SiH₂I₂(ads) → SiHI₂(ads) + H(ads) on WSi₂(112) (tetragonal, Si termination, F precoverage 14.5 nm⁻²), surface cell area 1.24 nm² by harmonic transition-state theory on RPBE//rev-vdW-DF2 (remark: the layer has a lower arrangement that the search missed; the surface itself rearranges; counts from the reactant's rearranged layer; may include a further rebuilding of the surface; only an estimate, as no saddle converged) => log10 of the reaction probability per collision from the gas (300 °C, if the layer doesn't block it) -25.9
fluorinated β-Ga₂O₃(010) with 11.6×10¹⁴ F/cm², ligand transfer F* + AlCl(CH3)2 → Cl* + AlF(CH3)2, which hands Cl to a top Ga atom (originally bonded to 3 F and 2 O; already with 2 Cl in place of as many F), 1.37 nm² surface cell by r2SCAN+rVV10 (remark: not checked against measurements; other bonds change too; the ligand ends on another atom; the surface is metastable, as it has a lower form) => reaction energy (from the most strongly bound state found to the separated products) 2.35 eV
zircon-type ZrSiO₄, La-H pair (La_Zr–Hᵢ), charge -1, spin 1/2, about C1 symmetry, nucleus: O with 1 Si at 1.60 Å and 2 Zr at 2.15 to 2.20 Å, 2.15 Å from the atom with the most spin by DFT-HSE06 (remark: this charge is never the stable one) => principal ¹⁷O hyperfine value (smallest in size) 0.80 MHz, principal ¹⁷O hyperfine value (middle in size) 7.21 MHz, principal ¹⁷O hyperfine value (largest in size) 7.61 MHz, core-polarization part of the isotropic ¹⁷O hyperfine coupling 0.89 MHz
Ni3Si in Pm-3m, interstitial He, most stable site, He next to 3 Ni and 1 Si by DFT-r2SCAN => Bader charge of He -0.11 e, Bader volume of He 3.3 Å³
intermediate in the aqueous cleavage of the Si-O bond of SiH(CH3)2-OSiH3 (a cluster model of a silylated oxide or low-k film) by water (helped by H3PO4), 3 further explicit waters, etchant at 1 mol/L, associative path; at this point: adduct by B3LYP-D4/C-PCM => Si-O distance (bond to the leaving group) 1.952 Å
silicon-rich hydrogenated amorphous silicon nitride (SiN:H) with 13% H (modelled as Si52N56H16), reaction Si-Si + H2 → Si-H + H-Si of one molecule with one Si-Si bond, at one 2.37 Å bond picked as typical, with the attacked Si bonded to 1 H, 2 N and 1 Si, and the leaving Si to 2 N and 2 Si at angles of 105°, 115° and 124° to the bond, at the transition state by r2SCAN+rVV10 (remark: the glass is a bond-switching model; other bonds change too; the highest of 2 saddles; a higher saddle may lie on the way) => distance from the attacked Si to the leaving Si 2.47 Å, distance from the attacked Si to the molecule's attacking H 1.92 Å, distance from the molecule's attacking H to the transferred H 0.86 Å, distance from the leaving Si to the transferred H 2.67 Å
single Co adatom on Ta(110) with Pd in a quarter of its top layer by transition-state theory on RPBE with r2SCAN+rVV10's prefactor (remark: not checked against measurements; functionals disagree on its spin; the added element's arrangement is assumed) => rate per path of hopping in the easiest direction (25 °C) 0.64 s⁻¹, rate per path of hopping in the easiest direction (100 °C) 230 s⁻¹, rate per path of hopping in the easiest direction (250 °C) 190000 s⁻¹, rate per path of hopping in the easiest direction (400 °C) 8.1e+06 s⁻¹
the reaction HCOOH* → COOH* + H* on Mo(110) precovered with 10.7 CO per nm², 1.12 nm² cell by harmonic transition-state theory on rev-vdW-DF2 (remark: this method missed its lab check on clean surfaces' barriers; the barrier may be too high, as the path starts above the reactants' lowest state; any barrier to entering the layer is left out) => log10 of the reaction probability per collision from the gas (300 °C, if the layer doesn't block it) -5.5
polar o-HfO₂ with 3.12% of the cations replaced by Be and 1.56% of the O sites left vacant as compensation, Hf₃₁BeO₆₃ SQS supercell, one configuration, matched to the polar phase's (001) plane at 0% biaxial strain, own lowest-energy orientation by DFT-r2SCAN (remark: not checked against measurements) => shortest edge of the pseudocubic cell 5.045 Å, middle edge of the pseudocubic cell 5.047 Å, longest edge of the pseudocubic cell 5.248 Å
CaO in Fm-3m, in tension along [110], other stresses relaxed by DFT-PBEsol (remark: not checked against measurements; in r2SCAN an instability sets in before the peak) => engineering tensile strain at the peak stress 30 %
cassiterite (tin dioxide), Zn replacing Sn, charge 0, spin 1, about C2v symmetry, nucleus: O with 2 Sn at 2.14 to 2.16 Å and 1 Zn at 2.32 Å, with the most spin, mean of 2 alike by r2SCAN on HSE06 geometries (remark: a lower, rearranged state exists; in a test radical the isotropic part was over 25% off the all-electron value) => isotropic ¹⁷O hyperfine coupling a -48.7 MHz, axial ¹⁷O hyperfine coupling b (A∥ = a + 2b) -60.6 MHz
a-InGaO (In:Ga = 1:1), In atom (bonded to 5 O at 2.07 to 2.25 Å) (the lower in coupling of 2 such), quenched structure 8, no defects by r2SCAN with semicore states (remark: such values missed their lab check, which had only other elements; a learned potential made the glass; the sign means little, as η is near 1) => quadrupole coupling C_Q of ¹¹⁵In -291 MHz
F at the coincidence interface between Ru(0001) and bcc Ta(110), preferred site, one solute per 0.76 nm², interface cell of 6:5 surface cells, relative rotation 19.5°, strain applied to Ta 0.2% and -1.8% by DFT-r2SCAN (remark: an idealized interface, with no sites tried inside the Ta) => shortest F-Ta distance from the solute 2.06 Å, Bader charge of the F solute -0.87 e, Voronoi volume of the F solute 12.1 Å³
a-InGaO (In:Ga = 1:5), O atom (bonded to 3 Ga; 2.56 Å from the defect) at an O vacancy holding one H (charge -1; as H on metal; the missing O was bonded to 4 Ga; nearest metals Ga at 1.4 Å, Ga at 1.8 Å, Ga at 2.3 Å, Ga at 2.5 Å and Ga at 3.3 Å) by HSE06 on r2SCAN geometries (remark: such values missed their lab check; a learned potential made the glass; it may ionize in a larger cell; metals trap two of the electrons, and in HSE06 such forms are almost never as stable as charge +1; the sign means little, as η is near 1) => quadrupole coupling C_Q of ¹⁷O -4.86 MHz
reaction Cu(cyclo[CCHCHCHCH])(P(CH3)3)* → Cu(P(CH3)3)* + cyclo[CCHCHCHCH]* on Al/Cu-terminated θ-CuAl2(101) by RPBE//rev-vdW-DF2 (remark: this method puts whole depositions too far uphill) => reaction energy (each species adsorbed separately) -0.37 eV
HfB₂ (hafnium diboride) in P6/mmm, #191, (0001) cleavage, AlB₂-type, cleaved between atomic layers 1.74 Å apart to give B- and Hf-terminated surfaces by PBEsol on rescaled r2SCAN geometries (remark: not checked against measurements; may be of another magnetic state) => relaxed work of separation (both faces together, in the 1×1 cell) 8.45 J/m², rigid work of separation (both faces together, unrelaxed) 8.63 J/m², peak traction (in rigid separation, estimated at r2SCAN's peak opening) 52.9 GPa
NiSi₂ (nickel disilicide) in Fm3̄m, #225, vacancy-mediated Co diffusion, substitutional on the Ni site, paired with V_Ni by optB86b-vdW on r2SCAN geometries (remark: not checked against measurements) => solute-vacancy binding energy (positive if they attract) 0.00 eV
ZrSSe (Se-Zr-S from the bottom) on SnSe₂ bilayer in AbC BcA stacking, stacking listed bottom to top, anions in uppercase, layers strained to a common in-plane lattice constant by rev-vdW-DF2 (remark: not checked against measurements) => valence band maximum relative to the vacuum above -5.863 eV, conduction band minimum relative to the vacuum above -5.363 eV
unsupported 8-cation-layer (001) slab cleaved from ferroelectric o-Hf₀.₅Zr₀.₅O₂ (Pca21), c-axis polarization, alternating hafnium and zirconium planes, uptake of 2 H₂O per face, negative face gaining 1 H⁺ from the positive face, both per 26 Å² cell by r2SCAN+rVV10 (remark: not checked against measurements; rough, as the bare film leaves this phase) => energy change from the bare film (per cell, taking up H2O, negative if favorable) -6.541 eV
clean monoclinic ZrO₂(1̄11), ordered monolayer of the carboxylic acid C12H25NO2 (R-COOH → RCOO* + H*, R = 11-aminoundecyl, H* on a surface anion) by BEEF-vdW on rev-vdW-DF2 geometries (remark: not checked against measurements; a small difference, which magnifies errors) => reaction energy per added molecule (on going from 2.25 to 4.51 per nm², negative if favourable) -1.8 eV
layered hexagonal GaN alloyed with Sr and Sn (4.17% and 4.17% of the cation sublattice, respectively), flat layers imposed, fully relaxed, single Ga₄₄Sr₂Sn₂N₄₈ SQS by DFT-PBEsol (remark: not checked against measurements) => energy relative to the wurtzite phase 431.3 meV per formula unit
the gas-phase dissociative electron attachment e⁻ + Te(NHMe)(NEtMe) → Te(NEtMe) + NHMe⁻ by PBE0-D3(BJ)//ωB97X-D3(BJ) (remark: not checked against measurements) => thermochemical threshold energy at 0 K 1.61 eV
C2H4 adsorbed on W(110), with half a layer of O in threefold hollows (2×1), coverage 0.88 per nm², intact by RPBE (remark: not checked against measurements) => adsorption energy (negative if bound) -0.38 eV
Sb on a Si site at the Si-terminated NiSi₂(111)/Ti-terminated TiN(111) coincidence interface, Γ = 1/0.88 atoms/nm², 7:12 interface supercell, twisted by 10.9°, TiN lattice strained -2.8% and -2.8% by DFT-r2SCAN (remark: not checked against measurements; an idealized interface, with no sites tried inside the TiN; the conductor would break within itself first) => free-surface segregation energy from a substitutional site in bulk NiSi2 (negative if bound) (solute on the TiN fracture surface) -3.37 eV
a-Al₂O₃ on a-InGaZn₄O₇, O atom (bonded to 1 H at 0.97 Å and 3 Al at 1.91 to 1.98 Å; bonded to the added H; 1.8 Å into the amorphous Al2O3 from the interface) at interstitial H (charge +1; 1.1 Å into the amorphous Al2O3 from the interface) in a stack by PBEsol ΔSCF on HSE06 geometries (remark: atoms' shifts narrowly missed their lab check; one small model of the interface) => core-level O 1s binding-energy shift (relative to the mean line inside the amorphous Al2O3 without the defect) 1.97 eV, initial-state part of the O 1s shift (relative to the mean line inside the amorphous Al2O3 without the defect) 1.61 eV, final-state (screening) part of the O 1s shift (relative to the mean line inside the amorphous Al2O3 without the defect) 0.36 eV
gas-phase reaction Cu(iPr-amd) + O → Cu(CH₃CH(CH₃)NC(CH₂)NCH(CH₃)CH₃) + OH, iPr-amd: N,N'-diisopropylacetamidinate by ωB97M-V//ωB97X-D3(BJ) => Eckart tunneling factor at the highest transition state (100 °C) 1, Eckart tunneling factor at the highest transition state (200 °C) 1, Eckart tunneling factor at the highest transition state (300 °C) 1, Eckart tunneling factor at the highest transition state (400 °C) 1
gaseous BeMe, name: methylberyllium by binary-encounter-Bethe (BEB) theory on Hartree-Fock orbitals with an ωB97M-V threshold (remark: this method missed its lab check) => peak total electron-impact ionization cross section 5.53 Å²
clean Ge(001) 2×1, reaction AlCl3(g) → AlCl2* + Cl* (dissociative adsorption; the two halves go to the two atoms of one dimer) at whichever two nearby dimer atoms give the lowest path (bare Ge and bare Ge), 2.56 nm² surface cell by RPBE//r2SCAN+rVV10 (remark: r2SCAN+rVV10 missed its lab check on barriers; the saddle may be that of another motion) => activation barrier (from the adsorbed state) 0.44 eV, transition-state energy (relative to the separated reactants) -0.43 eV, reverse barrier -0.11 eV, overall barrier (largest rise from any state to a later one) 0.56 eV
diffusion of the N self-interstitial along the Σ9 (221)[1-10] symmetric tilt grain boundary in rock-salt TiN by DFT-r2SCAN (remark: not checked against measurements) => segregation energy from the same defect in bulk TiN (negative if bound) -5.38 eV
Os₂Al₃ in I4/mmm, #139, free-standing (101) slab, 1.88 nm thick,, 31-layer slab, Al-terminated on both sides, outermost Al–Al interlayer spacing 0.59 Å before relaxation by DFT-r2SCAN (remark: magnetic here, unlike the bulk, perhaps spuriously) => relaxed interlayer spacing (layers 1 and 2 from the top) 0.314 Å, relaxed interlayer spacing (layers 2 and 3 from the top) 0.591 Å, relaxed interlayer spacing (layers 3 and 4 from the top) 0.532 Å
a-InGaZnO₄ with 6.9 surface OH sites per nm², band of the bend of OH bonded to Ga and W (the 3rd highest in wavenumber of 3 such; one mode per cell) at the reacting site after the step O-WF5* + H2O → O-WF4(OH)* + HF (earlier: WF6 binds at O-H and loses F as HF), cell area 1.2 nm² by rev-vdW-DF2 (remark: not checked against measurements; one small patch, and a learned potential made the glass; the product may have lower forms) => infrared intensity (per cell, field normal to the surface) 11 km/mol
SrF₂(111) slab, reaction Sr* + 2 F* + 2 CH3COOH(g) → Sr vacancy + Sr(CH3COO)2(g) + 2 HF(g) at a top Sr atom (originally bonded to 7 F), 1.29 nm² surface cell by rev-vdW-DF2//r2SCAN+rVV10 (remark: r2SCAN+rVV10 missed its lab check on which materials etch) => overall reaction energy per atom removed 5.61 eV